Calculated properties

A neutral P atom on N's site in clean (2×2)-reconstructed GaN(0001) with gallium adatoms (cell cross-section 1.05 nm² parallel to the surface) was studied in HSE06-D3(BJ)//r2SCAN+rVV10 (remark: r2SCAN+rVV10 missed its lab check; includes a rearrangement of the surface), where its segregation energy from the sixth atomic layer to the fourth atomic layer (negative if favourable) equals -0.45 eV.

An ordered monolayer of the amine C18H39N (R-NH2 → RNH2*, R = octadecyl) on bare W(110) (4.04 molecules per nm², 2 per cell) was studied in rev-vdW-DF2, where its number of gauche bonds in the tails equals 0 per cell, its mean number of bonds to the surface equals 1 per molecule and its mean bond length from the molecule's N to the surface's W equals 2.31 Å.

(Mg, Hf)-codoped w-Al0.67Sc0.33N with Mg on 8.33% and Hf on 8.33% of cation sites (fully relaxed, single Al24Sc16Hf4Mg4N48 SQS, single domain) was studied in r²SCAN (remark: not checked against measurements), where its piezoelectric constant e33 equals 3.21 C/m², its piezoelectric constant e31 equals -0.76 C/m², its piezoelectric constant e15 equals -0.17 C/m² and its piezoelectric constant e31,f of a clamped film equals -3.64 C/m².

Within HSE06 on r2SCAN geometries, a Zn atom (bonded to 5 O; 3.88 Å from the defect) at interstitial H (charge -1; as H on metal; nearest metals Ga at 1.5 Å, Zn at 2.5 Å, In at 2.6 Å, Zn at 2.9 Å and In at 3.3 Å) in melt-quenched amorphous InGaZnO4 (quench rate 270 K/ps) (remark: such values missed their lab check; a learned potential made the glass; usually not the lowest form at this charge) is found to have a quadrupole coupling C_Q of ⁶⁷Zn of 29.1 MHz.

A C atom (in CH3AlCl; bonded to 3 H and Al) of reacted AlMe2Cl (split into CH3AlCl2 (with Cl from the slab, with no bond to the surface) and CH3 (on Si)) on chlorine-passivated Si(100)-2×1 surface with a single Cl on every dimer atom (adsorbate coverage of 0.85 per nm²) was studied in PBEsol ΔSCF on r2SCAN+rVV10 geometries (remark: its lab check passed, but had no case like this; other products may be lower), where its core-level C 1s binding energy (from the vacuum level of the adsorbate-free surface, calibrated to one measured line) equals 289.10 eV.

molybdenum substituted for silicon at the (112)[1-10] symmetrical tilt grain boundary in C11b-structured MoSi2 (Si site at 2.8 Å from the GB plane, 1 antisite/0.82 nm²) was studied in r²SCAN (remark: not checked against measurements), where its segregation energy from a substitutional site in bulk MoSi2 (negative if bound) equals -1.33 eV.

A Zn atom (neighbours O at 1.87, 1.97, 2.07 and 2.20 Å; nearest metal Zn at 2.70 Å; 2.6 Å from the defect) at an O vacancy (charge +2; the missing O was bonded to 1 In and 3 Zn; nearest metals Zn at 1.7 Å, In at 2.0 Å, Zn at 2.6 Å, Zn at 3.1 Å and Zn at 3.2 Å) in amorphous In-Zn mixed oxide with a molar In-to-Zn ratio of 1:3 was studied in LAK ΔSCF on r2SCAN geometries (remark: not checked against measurements; a learned potential made the glass; without the cell's charged background, about 0.2 eV higher per unit of positive charge), where its core-level Zn 2p binding-energy shift (relative to its element's mean in the defect-free film) equals 0.54 eV.

The etch step *ReBr2 + *Br → ReBr3(g) (the Re is an adatom, and takes Br from the terrace) on Re(0001) with 3.8 Br per nm² on its terrace (1.05 nm² cell) was studied in RPBE//r2SCAN+rVV10 (remark: not checked against measurements; other bonds change too), where its reaction energy (to the adsorbed products, before desorption) equals 0.90 eV.

Within harmonic transition-state theory on rev-vdW-DF2, BO* dissociation to B* and O* on γ-TiAl(110) with Al termination (remark: this method missed its lab check on barriers) is found to have a log10 of the forward rate constant in s⁻¹ (200 °C) of 2.9, a log10 of the forward rate constant in s⁻¹ (300 °C) of 4.5, a log10 of the forward rate constant in s⁻¹ (400 °C) of 5.7 and a log10 of the backward rate constant in s⁻¹ (300 °C, per site at unit coverages) of 2.2.

Within HSE06 on r2SCAN geometries, Cr on Ga's site at the As core of the 90° Shockley partial in GaAs in F-43m (Burgers vector 1/6⟨112⟩, line along ⟨110⟩, glide plane (111), core structure: glide set, with the double-period reconstruction, one defect per 16.0 Å of line) (remark: not checked against measurements; includes the potential of a charged line, which depends on the cell) is found to have a transition level above the bulk valence band (-1/-2, at the core) of 1.01 eV and a transition level above the bulk valence band (-2/-3, at the core) of 1.07 eV.

A Cl atom (in ClIn; bonded to In) of reacted InCl3 (split into ClIn (on Ru) and 2 × Cl (on Ru)) on adsorbate-free Ru(0001) (adsorbate coverage of 0.99 per nm²) was studied in r2SCAN ΔSCF on r2SCAN+rVV10 geometries (remark: not checked against measurements; other products may be lower), where its initial-state part of the Cl 2p3/2 shift (relative to Cl bonded to In in gaseous InCl3, after adding the adsorbate-free surface's work function) equals -0.74 eV.

Within rev-vdW-DF2, *CCCCC → *CCC + *C2 on the Al-terminated (110) facet of Al3Ti (remark: this method missed its lab check) is found to have an activation barrier from the adsorbed reactant of 1.09 eV.

Within r2SCAN + T-matrix and Boltzmann transport, Si_{B} in c-boron nitride (charge state +1, free-carrier scattering neglected) (remark: this method missed its lab check on dopants that give free carriers; the defect's scattering is probably a little low) is found to have a lattice thermal conductivity at 300 K (1e17 defects/cm³) of 813 W/(m K), a lattice thermal conductivity at 300 K (1e18 defects/cm³) of 804 W/(m K), a lattice thermal conductivity at 300 K (1e19 defects/cm³) of 736 W/(m K), a lattice thermal conductivity at 300 K (1e20 defects/cm³) of 505 W/(m K) and a lattice thermal conductivity at 300 K (1e21 defects/cm³) of 239 W/(m K).

Within r2SCAN+rVV10, the reaction Si3H8(g) + H* → SiH3* + Si2H6(g) (exchange with a surface group; the molecule's Si atom gives one of its own H atoms to the leaving group, and takes the surface's) at a surface Si atom on H-covered Si(001)-2×1, with one P atom just under the site (2.36 nm² cell) (remark: its electronic state is in doubt; other bonds change too) is found to have a zero-point correction to the activation barrier (from the adsorbed state) of -0.11 eV and a zero-point correction to the transition-state energy (relative to the separated reactants) of -0.07 eV.

Within scalar-relativistic ωB97M-V, the K–Sb pair (neutral atoms, isolated) (lowest electronic state found, relative to the separated-atom limit) (remark: not checked against measurements) is found to have an interaction energy (2 Å apart) of 4.279 eV, an interaction energy (2.2 Å apart) of 2.107 eV, an interaction energy (2.4 Å apart) of 0.668 eV, an interaction energy (2.6 Å apart) of -0.257 eV and an interaction energy (2.8 Å apart) of -0.862 eV.

Within ωB97M-V/SMD//B3LYP-D4, the aqueous cleavage of the Ta-N bond of TaO(OH)2-NHTaO(OH)2 (a cluster model of the oxidised surface of a nitride of Ta) by HF (3 further explicit waters, etchant at 1 mol/L, a path on which the metal first binds the new group) (remark: this method missed its lab check; B3LYP-D4 and ωB97M-V disagree, so the saddle may be misplaced; a lower path may exist; the metal has fewer neighbors than in many solids, so may react far more easily than its film; the metal may hold too few waters; ωB97M-V's barriers on metals are below measured ones; forms with a further bridge, which can be much lower, were left out) is found to have a gas-phase electronic part of the Gibbs energy barrier at 25 °C of 171.9 kJ/mol, a continuum solvation part of the Gibbs energy barrier at 25 °C of 3.2 kJ/mol, a zero-point part of the Gibbs energy barrier at 25 °C of -17.3 kJ/mol, a thermal enthalpy part of the Gibbs energy barrier at 25 °C of 6.5 kJ/mol and an entropic (-TΔS) part of the Gibbs energy barrier at 25 °C of -17.7 kJ/mol.

Within r2SCAN+rVV10, a shorted metal-ferroelectric-metal structure of Pca2_1 Hf0.5Zr0.5O2(001) with Mo(110) as top and bottom electrodes (8 cation planes thick, ordered alloy, bcc Mo strained to fit the film, abrupt single-domain model, polarization counted from cubic fluorite, with W in place of all the outermost cations and 1 O added for each outermost cation at its top interface, polarized toward the top interface, planes counted from the interface that the polarization points away from) (remark: not checked against measurements) is found to have a density of states at the Fermi level in cation plane 1 of 0.090 per eV per cation, a density of states at the Fermi level in cation plane 2 of 0.0053 per eV per cation, a density of states at the Fermi level in cation plane 3 of 0.00027 per eV per cation, a density of states at the Fermi level in cation plane 4 of 3.5e-05 per eV per cation, a density of states at the Fermi level in cation plane 5 of 0.00020 per eV per cation and a density of states at the Fermi level in cation plane 6 of 0.0024 per eV per cation.

Within scalar-relativistic MP2, the Al–Rb pair (neutral atoms, isolated) (lowest electronic state found, relative to the separated-atom limit) (remark: not checked against measurements) is found to have an interaction energy (2 Å apart) of 3.832 eV, an interaction energy (2.2 Å apart) of 2.072 eV, an interaction energy (2.4 Å apart) of 1.025 eV, an interaction energy (2.6 Å apart) of 0.415 eV and an interaction energy (2.8 Å apart) of 0.093 eV.

a single Ru adatom on two layers of pseudomorphic Cu on Co(0001) was studied in r2SCAN+rVV10 (remark: this method missed its lab check on metal adatoms; the added element's arrangement is assumed), where its adsorption energy from the free atom (negative if bound) equals -3.519 eV.

*W(OH)Cl4 → *WOCl4 + *H on t-WSi2(112) (tetragonal phase, Si-terminated) was studied in harmonic transition-state theory on rev-vdW-DF2 (remark: this method missed its lab check on barriers; only an estimate, as no saddle converged), where its log10 of the backward rate constant in s⁻¹ (300 °C, per site at unit coverages) equals 1.8.

Within CCSD(T)//ωB97X-D3(BJ), the gas-phase dissociative ionization e⁻ + La(OMe)2 → La(OMe)⁺ + OCH3 + 2 e⁻ (remark: not checked against measurements) is found to have a thermochemical threshold energy at 0 K of 10.03 eV.

monolayer H-MoTe2 on a polar monolayer of α-In2Se3 (2×2 on √3×√3 cells, rotated by 30°, the polar layer strained to fit, the polar layer's dipole towards H-MoTe2, which lies on its fourfold side) was studied in optB86b-vdW (remark: not checked against measurements), where its valence band offset (H-MoTe2's edge minus the polar layer's) equals 0.173 eV, its valence band edge of H-MoTe2 relative to the vacuum below the polar layer equals -6.288 eV, its conduction band offset (H-MoTe2's edge minus the polar layer's) equals 0.384 eV and its conduction band edge of H-MoTe2 relative to the vacuum below the polar layer equals -5.145 eV.

Within HSE, ZrO2, tetragonal, S.G. P42/nmc, 12.5% of cation sites occupied by Ce (stress-free, Zr28Ce4O64 SQS supercell, one configuration) (remark: not checked against measurements) is found to have a mean optical permittivity of 4.86.

the second intermediate in the aqueous cleavage of the W-O bond of WO2(OH)-OWO2OH (a cluster model of WO3) by HF2⁻ with NH4⁺ (3 further explicit waters, etchant at 1 mol/L, its parts already together, a path on which the metal first binds the new group; at this point: with the bond whole and a new group other than water on the metal) was studied in B3LYP-D4/C-PCM, where its W-O distance (bond to the leaving group) equals 1.937 Å.